{"compound": "Ti4VSiSb2", "space_group": "I4/mcm", "method": "r2SCAN", "V quadrupolar coupling constant CQ (absolute value) [MHz]": 4.49, "highest NQR transition frequency for V [MHz]": 0.961, "electric field gradient Vzz at Si [×10²¹ V/m²]": 3.66, "asymmetry parameter of the electric field gradient at Si": 0.01, "electric field gradient Vzz at Sb [×10²¹ V/m²]": 11.2, "asymmetry parameter of the electric field gradient at Sb": 0.50}
{"compound": "BaMnCl5", "space_group": "Cc", "method": "HSE06", "max abs(m) in Mn atomic spheres [μB]": 3.70}